First-principles data

[DFT (PBEsol)] tetragonal CuAl₂ (copper dialuminide) (space group I4/mcm), randomly distributed Ru_Cu substitutional defects, Cu-site fraction 36%, overall site fraction 11.9/100: minimum interatomic distance r_min for Ru-Ru pairs = 2.47 Å, closest Ru···Cu contact = 2.44 Å, closest Ru···Al contact = 2.46 Å, minimum interatomic distance r_min for Cu-Cu pairs = 2.29 Å, closest Cu···Al contact = 2.47 Å, minimum interatomic distance r_min for Al-Al pairs = 2.68 Å